First-principles data

TiTaCSe2 (P3m1) by BEEF-vdW => volume 17.8 Å³/atom
LaAuInGe2 (I-4m2) by DFT (PBEsol) => volume 21.7 Å³/atom
ScAl5N6 (P3m1), biaxial ε∥ = +1.5%, (0001) plane by r2SCANh => computed smallest direct gap 4.191 eV
Sc4As3Se (Cmmm) by HSE06 hybrid DFT => bulk modulus 93 GPa
InCu5Sn2 (Amm2) by r2SCAN meta-GGA => energy of formation 0.14 eV/atom
CaAg4P2 (Cmmm) by PET-MAD-S 1.6 (machine-learned potential) (remark: without LO-TO splitting) => top optical phonon 355 cm-1
TiWNbC3 (P3m1) by N12 => density of states within about 0.2 eV of the Fermi level 0.365 states/eV per atom
cubic ZrAl3 by HISS (remark: without LO-TO splitting) => top optical phonon 338 cm-1